Computed values

cubic NiGe2F6 (Pa-3), ion: F, by: vacancy, directions: 3 | a search for hops corrected in HSE06 (with a learned potential, which alone relaxed some or all structures) (remark: here with no correction for the supercell's size) | HSE06 migration energy for three-dimensional vacancy-mediated F diffusion 0.29 eV